DFT results

According to r2SCAN meta-GGA, Zn3CdS4 (Pm-3m) (remark: doubtful: the cell and its end members may not have kept one structure) has an energy of mixing from CdS and ZnS in the Fm-3m structure of 49.05 meV/atom. At the DFT (PBEsol) level, ZnCd3S4 (Pm-3m) (remark: doubtful: the cell and its end members may not have kept one structure) shows an energy of mixing from CdS and ZnS in the Fm-3m structure of 38.27 meV/atom.